We ran rev-vdW-DF2 on adsorbed CH₃CHOH on chd-precovered (1.9 nm⁻²) Ru(0001) (1.59 nm² cell, chd: 1,3-cyclohexadiene) (remark: this method missed its lab check on clean surfaces; the clean surface's cell may differ in width) and found that its adsorption energy relative to that on the clean surface (positive = destabilized) is 0.14 eV.